DFT results

Calculations on Cs₂SnClI₅ (space group No. 107) with PBE yield an average electron effective mass of 0.29 m_e.